## formation of SiH$_{2}$I* and I* from SiH$_{2}$I$_{2}$* on the Co/Si-terminated CoSi(100) slab at an initial coverage of 13.7 Si* per nm², supercell area of 1.17 nm²
RPBE//rev-vdW-DF2 results
remark: the reactant is unbound in this method, so this means little
transition-state energy relative to the adsorbed reactant: 0.51 eV

## reaction Rh(hfac)(CO)2* → Rh(CO)2* + hfac* on Rh(211) precovered with 5.6 CH3 per nm², 1.78 nm² cell, hfac: hexafluoroacetylacetonate
r2SCAN+rVV10//rev-vdW-DF2 results
remark: the same calculation in rev-vdW-DF2 missed its lab check on clean surfaces' barriers; a lower path may have been missed; only an estimate, as no saddle converged; the slab's lower magnetic state isn't used; DFT didn't follow the whole path
transition-state energy relative to the adsorbed reactant: 0.61 eV
transition-state energy referenced to the vapour-phase reactant: -2.05 eV

## elementary step SiBrCl$_{2}$* → SiCl$_{2}$* + Br* on the Si-terminated (210) surface of HfSi (cell with b < c < a)
r2SCAN+rVV10//rev-vdW-DF2 results
remark: the same calculation in rev-vdW-DF2 missed its lab check
transition-state energy relative to the adsorbed reactant: 0.08 eV

## the reaction HfCp2(NH)Cl2* → HfCp2Cl2* + NH* on Hf/N-terminated HfN(100)
r2SCAN+rVV10//rev-vdW-DF2 results
remark: the same calculation in rev-vdW-DF2 missed its lab check; only an estimate, as no saddle converged
transition-state energy relative to the adsorbed reactant: 2.85 eV

## *N$_{2}$O → *N$_{2}$ + *O on CO*-precovered Mo(110), 10.7 CO* nm⁻², supercell area of 1.12 nm²
RPBE//rev-vdW-DF2 results
remark: an adsorbed state may be short-lived; the layer rearranges into a higher form than its reference, and a lower one may exist; the reactant is unbound in this method, so this means little
transition-state energy relative to the adsorbed reactant: 0.10 eV

## CHCHCCHCH* → CHCHCCHC* + H* on η2-CuAl(001) (Al/Cu-terminated, axis convention b < c < a)
rev-vdW-DF2 results
remark: this method missed its lab check
transition-state energy relative to the adsorbed reactant: 1.91 eV

## AlO* → Al* + O* step on the (110) surface of RuAl with mixed Al/Ru termination
RPBE//rev-vdW-DF2 results
transition-state energy relative to the adsorbed reactant: 0.23 eV

## surface reaction Ni(CH$_{3}$NC(CH$_{3}$)NCH$_{2}$)(ads) → Ni(ads) + CH$_{3}$NC(CH$_{3}$)NCH$_{2}$(ads) on Ni$_{2}$Al$_{3}$(10$\bar{1}$1) (Al termination)
RPBE//rev-vdW-DF2 results
remark: the saddle has no imaginary mode on a rigid slab
transition-state energy relative to the adsorbed reactant: 0.59 eV

## the reaction CH2CHCH* → CH2CH* + CH* on N/Ti-terminated TiN(100)
optB88-vdW//rev-vdW-DF2 results
remark: the same calculation in rev-vdW-DF2 missed its lab check
transition-state energy relative to the adsorbed reactant: 1.74 eV

## reaction Ru(cyclo[CH2CHCHCHCHCH])* → Ru* + cyclo[CH2CHCHCHCHCH]* on Ru(0001) precovered with 3.9 CO per nm², supercell area of 1.02 nm²
RPBE//rev-vdW-DF2 results
remark: DFT didn't follow the whole path
transition-state energy relative to the adsorbed reactant: 1.67 eV
E$_{a}$,rev (from separately adsorbed products): 1.29 eV

## surface reaction Mo(NH)(PF$_{3}$)(ads) → MoN(PF$_{3}$)(ads) + H(ads) on the Mo/N-terminated (001) plane of β-Mo$_{2}$N
RPBE//rev-vdW-DF2 results
transition-state energy relative to the adsorbed reactant: 1.44 eV

## dissociation of adsorbed SiH$_{3}$N(CH$_{3}$)$_{2}$ into adsorbed SiH$_{2}$N(CH$_{3}$)$_{2}$ and H on the F-covered, Si-terminated NbSi$_{2}$(10$\bar{1}$2) surface (16.3 F nm⁻²), supercell area of 1.53 nm²
r2SCAN+rVV10//rev-vdW-DF2 results
remark: the same calculation in rev-vdW-DF2 missed its lab check on clean surfaces' barriers; the surface itself rearranges; it may split as it lands; the layer has a lower arrangement that the search missed; the layer rearranges into a higher form than its reference, and a lower one may exist; may include a further rebuilding of the surface
transition-state energy relative to the adsorbed reactant: 0.78 eV